DFT (r2SCAN) predicts that the titanium ruthenium aluminum carbide Ti6RuAlC4 (No. 187) (remark: doubtful) has an electron-phonon resistivity at 300 K of 31 micro-ohm cm.
DD-PBE0 gives Mg2Cd3O5 (Imm2) a calculated band gap E_g of 2.4 eV.
DFT (r2SCAN) predicts that Hf2GaSi3 (R-3m) has a ρ_ab (phonon-limited, 300 K) of 38.42 micro-ohm cm, a phonon-limited resistivity along the c axis at 300 K of 46.92 micro-ohm cm, a total EPC strength λ of 1.043 and an electronic MFP λ_e (T = 300 K) of 2.851 nm.
When MgGeO3 (ilmenite structure, R-3) is measured, the longitudinal speed of sound is 7.97 km/s (polycrystal) and the transverse speed of sound is 4.21 km/s (polycrystal). DFT (LDA) gives MgGeO3 (No. 155) a c33 of 374.4 GPa, a c44 of 108.9 GPa, a Poisson's ratio (Voigt–Reuss–Hill average) of 0.267, a longitudinal wave speed c_L in a polycrystal of 8.211 km s⁻¹, a transverse acoustic velocity v_T in polycrystalline form of 4.631 km s⁻¹ and a Θ_D (elastic) of 726.3 K.
DFT (r2SCAN) predicts that SrCaCu2 (Amm2) has an electron-phonon resistivity at 300 K of 14 micro-ohm cm.
rev-vdW-DF2 predicts that W3TiSe4Te4 (Pmm2) (remark: doubtful: it includes the strain energy of another functional's geometry) has a formation enthalpy of -0.4 eV per atom.
hybrid DFT (HSE06) gives the thallium cadmium rhodium chloride TlCdRhCl6 (No. 149) ((10-10) in-plane biaxial strain of -1%) a calculated min. direct gap of 3.385 eV, a strain energy E_s of 0.526 meV/atom and an average in-plane normal stress (+ tensile, − compressive) of -0.294 GPa.
PET-OMat-S (machine-learned potential) gives intermetallic Sc3Pd2Cu (No. 123) a lowest optical phonon frequency at Γ (imaginary shown as negative) of 78.36 cm⁻¹.
DFT (r2SCAN) predicts that CdIn2SiN4 (No. 121) has a calculated band gap E_g of 0.8 eV.
DFT-PBEsol gives Pd5SbGe (No. 123) (remark: without LO-TO splitting) a top zone-centre optical mode of 245 cm⁻¹.
DFT (r2SCAN) predicts that intermetallic Mg4IrAuSn2 (No. 187) has a formation enthalpy of -0.4 eV per atom.
PET-OMat-S (machine-learned potential) predicts that MnCoTe (F-43m) (+3% uniaxial strain along [111], other dimensions held) has a lowest optical phonon frequency at Γ (imaginary shown as negative) of 162.6 cm⁻¹.